PBE gives CuBiS3 (space group C2/m) (at 6 GPa) (remark: doubtful: it includes the strain energy of another functional's geometry) an enthalpy difference with respect to the R3̄c structure of -184.4 meV per atom.
PBEsol gives yttrium sesquioxide (space group R3̄, no. 148) (at 2 GPa) an enthalpy difference with respect to the R3̄c structure of 69.17 meV per atom.
WC gives cubic perovskite yttrium monoaluminate (at 2 GPa) an enthalpy difference with respect to the R3̄c structure of 103.4 meV per atom.
r2SCAN gives scandium sesquioxide (space group C2/m, no. 12) (at 4 GPa) an enthalpy difference with respect to the R3̄c structure of 53.60 meV per atom.